First-principles data

| crystal | space group | case | theory | remark | smallest-magnitude principal value of the ⁴⁵Sc hyperfine tensor [MHz] | intermediate-magnitude principal value of the ⁴⁵Sc hyperfine tensor [MHz] | eigenvalue of the hyperfine matrix A(⁴⁵Sc) with the largest absolute value [MHz] | ⁴⁵Sc hyperfine A_iso (core-polarization term) [MHz] |
|---|---|---|---|---|---|---|---|---|
| 4H-SiC | P63mc | vanadium dopant on a Si site neighboring a Sc dopant on a Si site, 4H polytype, charge -1, spin 1/2, on the quasi-cubic site of Si and the quasi-cubic site of Si, about C1 symmetry, nucleus: Sc with 4 C at 2.10 to 2.14 Å, part of the defect, 3.09 Å from the atom with the most spin | DFT-HSE06 | transition-metal guests' couplings missed their lab check | -11.0 | -12.5 | -17.3 | 1.00 |